[PBEsol] ZnPt2Sc (I-4m2, no. 119): bulk elastic modulus = 175 GPa
[GFN1-xTB (tight binding)] Si2Ge (P4_32_12, no. 96): bulk elastic modulus = 60 GPa
[HSE06] LaPtAu3 (Imm2): bulk elastic modulus = 111 GPa
[PET-OMat-S (machine-learned potential)] SnCd2S2Se (P3m1, no. 156): bulk elastic modulus = 58 GPa
[MACE-MPA-0 (machine-learned potential)] BaMnNiP2 (I-4m2): bulk elastic modulus = 68 GPa
[PET-MAD-S 1.6+D3(BJ) (machine-learned potential)] ordered MgS0.2Te0.8 (I-4m2, no. 119): bulk elastic modulus = 40 GPa
[PET-MAD-S 1.6 (machine-learned potential)] Sn4Pb4S2TeSe5 (Pm, no. 6): bulk elastic modulus = 25 GPa
[PET-MAD-S 1.6 (machine-learned potential)] Ca2IrRhAl (Imm2): bulk elastic modulus = 84 GPa
[PBEsol] AgLaCaSe3 (P2_1/m, no. 11): bulk elastic modulus = 48 GPa
[PBEsol] In3Ti3Sc (P6_3/m, no. 176): bulk elastic modulus = 93 GPa
[PBEsol] BaFe2Si2 (I4/mmm): bulk elastic modulus = 72 GPa
[SevenNet-0 (machine-learned potential)] Ti7C2N5 (C2/m, no. 12): bulk elastic modulus = 286 GPa
[PET-OMat-S (machine-learned potential)] Ni2Co3Fe2 (R3m, no. 160): bulk elastic modulus = 161 GPa
[PET-OMAD-S (machine-learned potential)] ZnBa2NAs (P2_1/m, no. 11): bulk elastic modulus = 45 GPa
[PBEsol] Ga4SiGeSe2 (I-4, no. 82): bulk elastic modulus = 61 GPa
[PET-OMAD-S (machine-learned potential)] Sr2YAgSe4 (P2/m): bulk elastic modulus = 53 GPa